## MgZnMnO4 (space group Imma)
PBE+U results
magnetic moment: 0.00 Bohr magnetons per atom

## Sr2MnCrO6 (space group P4/mmm)
DFT-PBE results
E_form: -2.32 eV/atom